compound  system  theory  remark  log10 of the rate constant of the reaction from the adsorbed state in s⁻¹ (250 °C)
amorphous Si3N4 with 4.3 NH2 and 4.3 NH per nm²  reaction [C6H5S]* + Ru(tmm)(CO)3 → [C6H5S]Ru(tmm)(CO)2* + CO (Ru(tmm)(CO)3 = tricarbonyl(trimethylenemethane)ruthenium) at a full inhibitor layer of benzenethiol (bound by PhSH + NH2* → C6H5S* + NH3; 3.4 per nm²), 1.16 nm² cell, gas at 10 Pa  transition-state theory on HSE06-D3(BJ)//r2SCAN+rVV10  not checked against measurements; a higher saddle may lie on the way; an unconfirmed saddle; its edge-sharing tetrahedra may be unusually reactive; one patch of a glass that a learned potential made; the slab has a lower form; with estimated vibrations  -17.0